At the PBEsol level, CoAl₁₁ in No. 164 shows a density of states N(E) averaged over approximately EF ± 0.4 eV of 0.480 states/eV per atom, a spin polarization near the Fermi level of -8.38 % and a largest atomic spin magnetic moment of 0.579 μB.
At the HSE06 level, YbAs in Fm-3m shows a density of states N(E) averaged over approximately EF ± 0.4 eV of 1.008 states/eV per atom.
According to PBEsol, HfNbCN in No. 99 has a density of states N(E) averaged over approximately EF ± 0.4 eV of 0.344 states/eV per atom, a polycrystalline shear modulus in the Voigt-Reuss-Hill approximation of 178.9 GPa, a Hill-averaged Young's modulus of 445.4 GPa, a C11 of 539.3 GPa, a C12 of 224.1 GPa and a C13 of 118.4 GPa.
According to r2SCAN+rVV10, a neutral vacancy on the Nb sublattice (next to 12 Co, 1 Mo and 3 Nb) in Nb₃MoCo₈ in No. 156 (periodic cell with 36 atoms) has a density of states N(E) averaged over approximately EF ± 0.4 eV of 1.059 states/eV per atom, a spin polarization near the Fermi level of -28.97 %, a total spin moment ms of the cell of 43.11 μB and a largest atomic spin magnetic moment of 1.837 μB.
At the r2SCAN level, Ir₄Rh in No. 12 shows a density of states N(E) averaged over approximately EF ± 0.4 eV of 0.967 states/eV per atom.
According to HISS, Hg substituting for Ga in Cr2GaC MAX phase in P63/mmc (1 in 8) has a density of states N(E) averaged over approximately EF ± 0.4 eV of 0.205 states/eV per atom, a spin polarization near the Fermi level of 45.90 %, a total spin moment ms of the cell of 47.87 μB and a largest atomic spin magnetic moment of 3.068 μB.
At the HSE06 level, Zn₂Ga in No. 139 shows a density of states N(E) averaged over approximately EF ± 0.4 eV of 0.226 states/eV per atom.
According to HSE03, La2PdCu3Sn4 in C222 has a density of states N(E) averaged over approximately EF ± 0.4 eV of 0.375 states/eV per atom.